Computed values

With HSE06, we obtain for the magnesium-zinc pair (MgAl–ZnAl) in wurtzite aluminum nitride (charge -1, spin 1/2, about Cs symmetry, nucleus: N with 2 Al at 1.86 Å, 1 Mg at 2.05 Å and 1 Zn at 2.11 Å, with the most spin) an isotropic ¹⁴N hyperfine coupling a of 15.8 MHz, an axial ¹⁴N hyperfine coupling b (A∥ = a + 2b) of 30.5 MHz, a quadrupole coupling eQVzz/h of ¹⁴N of 5.79 MHz, a field-gradient asymmetry η of 0.13, a net spin on the atom (in its Voronoi cell) of 0.645 electrons and a net s spin on the atom (in its PAW sphere) of 0.014 electrons.